Simulation summary

Task: estimate the r2SCAN result for TaRu6Ga5 (Cmmm).
Answer: density of states at the Fermi level with spin-orbit coupling 0.66 per eV per atom

Task: estimate the r2SCAN result for GaNiFeV (F4̄3m).
Answer: V/N 12.0 Å3/atom

Task: estimate the r2SCAN result for BaLiAsF₆ (P312).
Answer: mean Bader basin volume V_Bader of Li 3.0 Å^3, mean Bader basin volume V_Bader of Ba 26.3 Å^3, mean Bader basin volume V_Bader of As 11.0 Å^3 and mean Bader basin volume V_Bader of F 16.5 Å^3

Task: estimate the r2SCAN result for Au₁₀AgSr (Pmmm).
Answer: minimum Au–Au interatomic distance 2.74 angstrom, nearest-neighbour Ag–Au distance 2.96 angstrom and nearest-neighbour Sr–Au distance 3.28 angstrom

Q: What does r2SCAN give for Fe₂Hf₃Si₃ (Cmcm)?
A: The modulus of rigidity (G) is 100 GPa, the E is 248 GPa, the ν is 0.24, the theoretical density is 9.86 g/cm^3, the incompressibility K is 158 GPa and the universal anisotropy is 0.48.

Task: estimate the r2SCAN+U result for WCs₂BrF₆ (C2/m).
Answer: electron effective mass m* 39.00 m_e

Q: What does r2SCAN give for Bi₂MoZr₆ (P6̄2m)?
A: The 4d orbital population per Zr atom (occupied states) is 3.1, the occupied Zr 4d band center relative to the Fermi level is -1.71 eV, the 4d orbital population per Mo atom (occupied states) is 5.4, the occupied Mo 4d band center relative to the Fermi level is -2.09 eV, the 6s orbital population per Bi atom (occupied states) is 1.6 and the occupied Bi 6s band center relative to the Fermi level is -11.75 eV.

Q: What does r2SCAN give for ZnAu₆Ca (P4/mmm)?
A: The bulk elastic modulus is 106 GPa.